Within r²SCAN molecular dynamics, one impact of a neutral 25 eV Ar atom on reconstructed bare monoclinic HfO2(001) (incident along the normal, on a line that passes 1.65 Å from O 0.1 Å below the top and 1.17 Å from O 1.7 Å below the top, slab at 0 K) (remark: the total energy wasn't well conserved; one trajectory, not a mean) is found to have a maximum E_recoil over all O atoms of the slab of 5.18 eV and a maximum E_recoil over all Hf atoms of the slab of 1.20 eV.